LAK on r²SCAN geometries gives Zn-doped AlSb (F-43m, 5.4×10²⁰ cm⁻³, 3.12% of Al sites substituted) (neutral dopants in a periodic supercell, lattice constants fixed at the undoped r2SCAN+rVV10 values, without SOC) (remark: the same calculation in HSE06 missed its lab check) a calculated change in the band gap (undoped host with as many holes in jellium) of 0.014 eV, an optical effective mass (undoped host with as many holes in jellium) of 0.422 m_e and a unscreened plasma energy (undoped host with as many holes in jellium) of 1.32 eV.